First-principles data

monoclinic Ag<sub>9</sub>PdCu<sub>6</sub> [No. 12], far pair by r2SCAN+SOC (remark: doubtful) → electronic DOS in a window of about ±0.4 eV centered on the Fermi energy 0.256 states/eV per atom
monoclinic Cd<sub>5</sub>HgTe<sub>6</sub> [No. 5] by DFT-HSE06 → minimum atomic pair distance r<sub>min</sub> 2.840 Å
Li2ZnSiSeSTe2 [P1] by DFT (LDA) (remark: doubtful) → average electron effective mass 0.28 m0
IrBiO4, (001) film, about 7 Å thick (on the ordered crystal's own axes), with P for the outermost Bi by DFT-r2SCAN → ionization potential (IP) 7.28 eV
niobium oxide dibromide, indium substitutional on niobium (In<sub>Nb</sub>) in a sheet, 1 in 8 by PET-OMAD-S (machine-learned potential) → energy of substitution 2.38 eV
hexagonal pentatitanium trisilicide, gold substitutional on titanium (Au<sub>Ti</sub>) (15-fold site), 1 in 20 by DFT-HSE06 → electronic DOS in a window of about ±0.4 eV centered on the Fermi energy 0.425 states/eV per atom
rhombohedral CoAg<sub>2</sub>Al<sub>2</sub> (11-20) surface [No. 160], 8.4 Å film by DFT-HSE06 → electronic DOS in a window of about ±0.2 eV centered on the Fermi energy 0.300 states/eV per atom, spin polarisation near the Fermi level 7.34 %, maximum atom-resolved spin moment 1.985 Bohr magnetons
orthorhombic LaFe<sub>2</sub>AlO<sub>6</sub> (100) surface [No. 44], 8.4 Å film by DFT-r2SCAN → surface energy per unit area 1.19 J/m^2
4Hc-TaSe2 [P63mc], Te substituting for Se (site 2 of 4), 1 in 24 by HSE06+D3(BJ) (remark: doubtful: it includes the strain energy of another functional's geometry) → energy of substitution 0.82 eV
hexagonal cesium cobalt trichloride [No. 194], copper substitutional on cobalt (Cu<sub>Co</sub>), 16.7% Cu by DFT-HSE06 → net spin magnetization integrated over the cell 16 Bohr magnetons, maximum atom-resolved spin moment 2.644 Bohr magnetons
rhombohedral BaCu<sub>4</sub>P<sub>2</sub> (10-11) surface [No. 166], 6.9 Å film by DFT-r2SCAN (remark: doubtful: the cells may differ in a second way, such as a distortion that only some of them made, so their differences needn't come from the stated change) → electronic DOS in a window of about ±0.2 eV centered on the Fermi energy 0.225 states/eV per atom
Pt4Cu2Al9 [P-1], Ag substituting for Cu, 1 in 4 by DFT (LDA) (remark: doubtful: it includes the strain energy of another functional's geometry) → energy of substitution 0.45 eV
post-perovskite calcium stannate (110) surface, 6.0 Å film by DFT-r2SCAN → electron affinity (EA) 3.09 eV
cubic TiFe<sub>3</sub>C [No. 221], neutral carbon vacancy (V<sub>C</sub>), 35-atom cell, from the pure elements by DFT-PBEsol → defect formation enthalpy ΔH<sub>f</sub> 0.85 eV
orthorhombic LaAuAl [No. 44], neutral antisite lanthanum on the gold sublattice (La<sub>Au</sub>), 24-atom cell, from the pure elements by DFT-HSE06 (remark: doubtful: it includes the strain energy of another functional's geometry) → defect formation enthalpy ΔH<sub>f</sub> 2.79 eV
tetragonal HfTi<sub>2</sub>Al<sub>4</sub> (101) surface [No. 139], 4.1 Å film by DFT-PBEsol → electronic DOS in a window of about ±0.2 eV centered on the Fermi energy 1.463 states/eV per atom